Calculated properties

Al1 N1, H interstitial complexed with a C-for-N substitution, charge +1, spin 1/2, about Cs symmetry, nucleus: H with 1 C at 1.10 Å, part of the defect, 1.1 Å from the atom with the most spin; DD-PBE0 on HSE06 geometries; ¹H isotropic hyperfine coupling constant -36.6 MHz; ¹H anisotropic hyperfine constant b (A∥ = a + 2b) -15.2 MHz; spin density integrated over the atom's Voronoi cell 0.057 electrons
β-Si<sub>3</sub>N<sub>4</sub>, H interstitial complexed with a C-for-N substitution, charge -1, spin 1/2, on the N site with 3 Si at a mean 1.74 Å, about Cs symmetry, nucleus: H with 1 C at 1.11 Å, part of the defect, 4.66 Å from the atom with the most spin; r2SCAN on HSE06 geometries (remark: this charge is never the stable one); ¹H isotropic hyperfine coupling constant 16.5 MHz; ¹H anisotropic hyperfine constant b (A∥ = a + 2b) 0.83 MHz; spin density integrated over the atom's Voronoi cell 0.010 electrons
O1 Zn1, H interstitial complexed with a Zn vacancy defect, charge +1, spin 1, about Cs symmetry, nucleus: H with 1 O at 0.98 Å, part of the defect, 2.81 Å from the atom with the most spin; r2SCAN on HSE06 geometries; ¹H isotropic hyperfine coupling constant -0.08 MHz; ¹H anisotropic hyperfine constant b (A∥ = a + 2b) -0.64 MHz; spin density integrated over the atom's Voronoi cell -0.002 electrons
sapphire (Al<sub>2</sub>O<sub>3</sub>), H interstitial complexed with a Ge-for-Al substitution, charge -1, spin 1/2, about C3 symmetry, nucleus: H with 1 Ge at 1.48 Å and 1 Al at 1.84 Å, part of the defect, 1.48 Å from the atom with the most spin; r2SCAN on HSE06 geometries; ¹H isotropic hyperfine coupling constant 144 MHz; ¹H anisotropic hyperfine constant b (A∥ = a + 2b) 2.81 MHz; spin density integrated over the atom's Voronoi cell 0.061 electrons
baddeleyite-type HfO<sub>2</sub>, H interstitial complexed with a Si-for-Hf substitution, charge 0, spin 1/2, about C1 symmetry, nucleus: H with 1 O at 1.00 Å, part of the defect, 1.9 Å from the atom with the most spin; DD-PBE0 on HSE06 geometries (remark: this charge is never the stable one); ¹H isotropic hyperfine coupling constant 1.26 MHz; ¹H anisotropic hyperfine constant b (A∥ = a + 2b) 37.5 MHz; spin density integrated over the atom's Voronoi cell 0.230 electrons
Si2N2O (Cmc21), N on O's site next to interstitial H, charge +1, spin 1/2, about Cs symmetry, nucleus: H with 1 N at 1.03 Å, part of the defect, 1.03 Å from the atom with the most spin; DD-PBE0 on HSE06 geometries; ¹H isotropic hyperfine coupling constant -47.0 MHz; ¹H anisotropic hyperfine constant b (A∥ = a + 2b) 23.7 MHz; spin density integrated over the atom's Voronoi cell 0.029 electrons
h-BN (P63/mmc), vacancy of B next to interstitial H, at the measured lattice, charge -1, spin 1/2, about C2v symmetry, nucleus: H with 1 N at 1.02 Å, part of the defect, 1.87 Å from the atom with the most spin; r2SCAN on HSE06 geometries; ¹H isotropic hyperfine coupling constant 1.18 MHz; ¹H anisotropic hyperfine constant b (A∥ = a + 2b) -7.77 MHz; spin density integrated over the atom's Voronoi cell 0.023 electrons
hexagonal La2O3 (P-3m1), vacancy of O next to interstitial H, charge -2, spin 3/2, on the O site with 4 La at a mean 2.39 Å, about C3v symmetry, nucleus: H with 4 La at 2.33 to 2.44 Å, part of the defect, 3.63 Å from the atom with the most spin; DD-PBE0 on HSE06 geometries (remark: the ground state is unsure); ¹H isotropic hyperfine coupling constant -6.11 MHz; ¹H anisotropic hyperfine constant b (A∥ = a + 2b) 1.85 MHz; spin density integrated over the atom's Voronoi cell 0.319 electrons
Ga1 In1 O4 Zn1 (P2/m, #10), H interstitial complexed with an In vacancy defect, Ga and Zn ordered in rows, charge -1, spin 1/2, on the In site with 6 O at a mean 2.19 Å, about Cs symmetry, nucleus: H with 1 O at 0.97 Å, part of the defect, 3.57 Å from the atom with the most spin; r2SCAN on HSE06 geometries; ¹H isotropic hyperfine coupling constant 0.05 MHz; ¹H anisotropic hyperfine constant b (A∥ = a + 2b) 1.47 MHz; spin density integrated over the atom's Voronoi cell -0.001 electrons
C (Fd-3m, #227), H interstitial complexed with a lattice vacancy, charge 0, spin 3/2, about C3v symmetry, nucleus: H with 1 C at 1.12 Å, part of the defect, 1.95 Å from the atom with the most spin; DD-PBE0 on HSE06 geometries (remark: a state with opposed spins is lower; not HSE06's ground state); ¹H isotropic hyperfine coupling constant 3.44 MHz; ¹H anisotropic hyperfine constant b (A∥ = a + 2b) 6.96 MHz; spin density integrated over the atom's Voronoi cell 0.190 electrons
bixbyite In<sub>2</sub>O<sub>3</sub> (Ia-3, #206), H interstitial complexed with a N-for-O substitution, charge +1, spin 1/2, about C1 symmetry, nucleus: H with 1 O at 0.98 Å, part of the defect, 3.83 Å from the atom with the most spin; DD-PBE0 on HSE06 geometries (remark: this charge is never the stable one); ¹H isotropic hyperfine coupling constant -0.53 MHz; ¹H anisotropic hyperfine constant b (A∥ = a + 2b) 1.11 MHz; spin density integrated over the atom's Voronoi cell 0.000 electrons
α-quartz SiO<sub>2</sub> (P3<sub>2</sub>21, #154), H interstitial complexed with a Ga-for-Si substitution, charge +1, spin 1/2, about C1 symmetry, nucleus: H with 1 O at 0.98 Å, part of the defect, 3.49 Å from the atom with the most spin; HSE06 (remark: HSE06, which gave the structure, may spread the hole too far); ¹H isotropic hyperfine coupling constant 0.06 MHz; ¹H anisotropic hyperfine constant b (A∥ = a + 2b) 1.39 MHz; spin density integrated over the atom's Voronoi cell 0.000 electrons